First-principles data

Within r2SCAN+rVV10, tetragonal LaAsSe (No. 139) is found to have a density of states at the Fermi level of 0.14 per eV per atom.
Within r²SCAN, monoclinic Bi2Rh3S2 (No. 12) is found to have a density of states at the Fermi level of 0.30 per eV per atom.
RhPt5In2 (Pbam) was studied in r²SCAN, where its density of states at the Fermi level equals 0.83 per eV per atom.
orthorhombic TaTiB (No. 63) was studied in r²SCAN, where its density of states at the Fermi level equals 0.48 per eV per atom.
tetragonal CrMo3Nb4 (No. 123) was studied in r²SCAN, where its density of states at the Fermi level equals 0.72 per eV per atom.
Within r²SCAN, hexagonal Ta4GeC2N (No. 187) is found to have a density of states at the Fermi level of 0.32 per eV per atom.
Ti2MnCu (P4/mmm) was studied in r²SCAN, where its density of states at the Fermi level equals 0.89 per eV per atom.
Within r²SCAN, monoclinic Pd5NiMn4 (No. 12) is found to have a density of states at the Fermi level of 0.37 per eV per atom.
orthorhombic Cu2ScY (No. 38) was studied in r²SCAN, where its density of states at the Fermi level equals 0.87 per eV per atom.
monoclinic In2Sr8Ba (No. 12) was studied in r²SCAN, where its density of states at the Fermi level equals 0.71 per eV per atom.
Within r²SCAN, orthorhombic Cu3RhSr (No. 63) is found to have a density of states at the Fermi level of 0.45 per eV per atom.
Within r²SCAN, hexagonal In3IrLa3Si2 (No. 189) is found to have a density of states at the Fermi level of 0.27 per eV per atom.
Within r²SCAN, monoclinic Al4Au2Sr3 (No. 12) is found to have a density of states at the Fermi level of 0.49 per eV per atom.
monoclinic HfY2CaN4 (No. 10) was studied in r²SCAN, where its density of states at the Fermi level equals 0.008 per eV per atom.
orthorhombic PtZrLi (No. 63) was studied in r²SCAN, where its density of states at the Fermi level equals 0.56 per eV per atom.
Within r²SCAN, tetragonal Ir5Rh2Mn (No. 139) is found to have a density of states at the Fermi level of 0.98 per eV per atom.
Within r²SCAN, orthorhombic Hf3SiC (No. 63) is found to have a density of states at the Fermi level of 0.47 per eV per atom.
monoclinic PtMg2Sr2 (No. 15) was studied in r²SCAN, where its density of states at the Fermi level equals 0.62 per eV per atom.
Within r²SCAN, tetragonal ordered Mg0.5Zn2.5Ni2 (No. 123) is found to have a density of states at the Fermi level of 0.41 per eV per atom.
Within r²SCAN, tetragonal SnInAu14 (No. 123) is found to have a density of states at the Fermi level of 0.27 per eV per atom.
Within r²SCAN, ZrIrP (P21/m) is found to have a density of states at the Fermi level of 0.28 per eV per atom.
tetragonal Ru2UGd (No. 123) was studied in r²SCAN, where its density of states at the Fermi level equals 0.62 per eV per atom.
Within r²SCAN, monoclinic Bi2RhCa8 (No. 12) is found to have a density of states at the Fermi level of 0.38 per eV per atom.
Within r²SCAN, orthorhombic Ga3Pt4Ca2 (No. 64) is found to have a density of states at the Fermi level of 0.33 per eV per atom.